{"formula": "CsHgZnSe2", "sg": "Cmme", "xc": "r2SCAN meta-GGA", "calculated VBM–CBM gap [eV]": 0.00}
{"formula": "ZrMn2Pd9", "sg": "P4/mmm", "xc": "DFT (PBEsol)", "calculated VBM–CBM gap [eV]": 0.00}
{"formula": "PtCo2PdNi4", "sg": "Pmmm", "case": "-0.5% uniaxial strain along [100]", "xc": "PBEsol+DMFT", "calculated VBM–CBM gap [eV]": 0.00}
{"formula": "Pb3Zn2STe4", "sg": "R3m", "case": "at 6 GPa", "xc": "AM05", "calculated VBM–CBM gap [eV]": 0.00}
{"formula": "orthorhombic Pb3O4 (lead oxide)", "sg": "Pbam", "case": "(001) in-plane biaxial strain of -1%", "xc": "HSE12s", "calculated VBM–CBM gap [eV]": 2.02, "observed": "unstrained Pb3O4 (P42/mbc): band gap = 2.1 eV (diffuse reflectance spectroscopy)"}
{"formula": "Ba5SSe4", "sg": "Immm", "xc": "GLLB-SC", "calculated VBM–CBM gap [eV]": 4.10}
{"formula": "orthorhombic Mn-Fe-Co compound MnFe6Co", "sg": "Pmm2", "xc": "PBEsol+DMFT", "calculated VBM–CBM gap [eV]": 0.00}
{"formula": "orthorhombic CuPbMg2O4 (copper lead magnesium oxide)", "sg": "Pmm2", "case": "in the unit cell of CdPbMg2O4", "xc": "HSE06 hybrid DFT", "calculated VBM–CBM gap [eV]": 1.88}
{"formula": "monoclinic MoSe2 (molybdenum selenide)", "sg": "C2/m", "case": "(100) in-plane biaxial strain of +1.5%", "xc": "r2SCAN+rVV10", "calculated VBM–CBM gap [eV]": 0.00, "observed": "unstrained MoSe2 (2H, P63/mmc): band gap = 1.09 eV (bulk)"}
{"formula": "tetragonal Rb2TeO2F4", "sg": "I4/m", "case": "-0.75% [100] uniaxial strain", "xc": "GW (G0W0 from r2SCAN)", "calculated VBM–CBM gap [eV]": 7.48}
{"formula": "orthorhombic Mn-Pd-Co compound Mn5PdCo6", "sg": "Cmmm", "xc": "r2SCAN meta-GGA", "calculated VBM–CBM gap [eV]": 0.00}
{"formula": "cubic Ta-Ag compound Ta3Ag", "sg": "Pm-3n", "xc": "r2SCAN meta-GGA", "calculated VBM–CBM gap [eV]": 0.00}
{"formula": "MnAl4", "sg": "I4/m", "xc": "HSE06 hybrid DFT", "calculated VBM–CBM gap [eV]": 0.00}
{"formula": "double perovskite LiLa2TaO6", "xc": "HSE06 hybrid DFT", "calculated VBM–CBM gap [eV]": 5.64}
{"formula": "monoclinic Sr-Ni-Sn compound Sr2Ni6Sn", "sg": "C2/m", "case": "-0.5% [100] uniaxial strain", "xc": "HSE06 hybrid DFT", "calculated VBM–CBM gap [eV]": 0.00}
{"formula": "orthorhombic Hf-Co-Ga compound HfCoGa2", "sg": "Cmcm", "xc": "DFT-LDA", "calculated VBM–CBM gap [eV]": 0.00}